Computed values

When an O atom (bonded to 3 In and 1 Ga; 3.58 Å from the defect) at interstitial H (charge -1; as H on metal; nearest metals Ga at 1.7 Å, In at 2.0 Å, Ga at 2.7 Å, In at 3.3 Å and In at 3.3 Å) in amorphous InGaO_x (In/Ga = 1/1) is calculated with r2SCAN (remark: not checked against measurements; a learned potential made the glass; usually not the lowest form at this charge; without the cell's charged background, about 0.2 eV higher per unit of positive charge; with the core hole its sign may differ), the initial-state O 1s binding energy relative to the average for oxygen in the defect-free film is -0.08 eV and the O 1s binding energy shift in the initial-state approximation, relative to the same atom without the defect is -0.06 eV.

We ran harmonic transition-state theory on r2SCAN+rVV10//rev-vdW-DF2 on the dissociation step CHCCH(a) → CHC(a) + CH(a) on the Si-terminated (10-11) slab of hexagonal MoSi2 (remark: the same calculation in rev-vdW-DF2 missed its lab check on barriers) and found that its log10(k_1/s⁻¹), forward step, T = 200 °C is -6.8, its log10(k_1/s⁻¹), forward step, T = 300 °C is -3.3, its log10(k_1/s⁻¹), forward step, T = 400 °C is -0.8 and its log10 of the reverse rate constant in s⁻¹ at 300 °C, per site at unit coverages is -1.8.

We ran r2SCAN + a Boltzmann size-effect model on β-MoB ((010)-oriented single crystal, current direction [001], completely diffuse boundary scattering at the surfaces) (remark: not checked against measurements; its bulk resistivity comes from a calculation that missed its lab check) and found that its line resistivity at 295 K (5 nm CD, aspect ratio 1) is 21.7 μΩ·cm, its line resistivity at 295 K (10 nm CD, aspect ratio 1) is 15.9 μΩ·cm and its line resistivity at 295 K (20 nm CD, aspect ratio 1) is 12.9 μΩ·cm.

When an unsupported (100) film with a thickness of 0.85 nm, made of TiN (Fm-3m) (thickness of 4 atomic planes) is calculated with RPBE on rescaled r2SCAN geometries (remark: not checked against measurements), the energy ΔE above the bulk crystalline phase (T = 0 K) is 0.154 eV/atom and the energy relative to bulk, normalised to the nominal surface area (T = 0 K) is 1.08 J/m^2.

When the RhCl3* + AlI2* → AlClI2* + RhCl2* step on the (110) surface of RhAl with mixed Al/Rh termination is calculated with RPBE//rev-vdW-DF2 (remark: this method puts whole depositions too far uphill; a pose with a barely broken bond is lower), the reaction energy relative to isolated adsorbed species, without coadsorbate interactions is -0.96 eV.

We ran optB88-vdW//r2SCAN+rVV10 on the reaction N-H* + Hf(NEtMe)4 → N-Hf(NEtMe)3* + HNEtMe (Hf(NEtMe)4 = tetrakis(ethylmethylamido)hafnium) at a full inhibitor layer of acetic acid (bound by AcOH + NH2* → C2H3O2* + NH3; 4.3 per nm²), less one molecule per cell, on amorphous Si3N4 with surface densities of 4.3 NH2 and 4.3 NH per nm² (surface cell area 1.16 nm²) (remark: not checked against measurements; crowded by its periodic images; its edge-sharing tetrahedra may be unusually reactive; one patch of a glass that a learned potential made; the slab has a lower form) and found that its ΔE‡ (from the adsorbed state) is 1.26 eV.

We ran PBE0-D3(BJ)//ωB97X-D3(BJ) on the gas-phase dissociative ionization e⁻ + PCl2(SMe) → PCl2⁺ + SMe + 2 e⁻ (remark: not checked against measurements) and found that its 0 K thermochemical threshold energy is 11.31 eV.

We ran r2SCAN-D4//ωB97X-D3(BJ) on the gas-phase electron-impact dissociative ionization e + AlHF → AlF⁺ + H + 2e (remark: not checked against measurements) and found that its 0 K thermochemical threshold energy is 11.05 eV.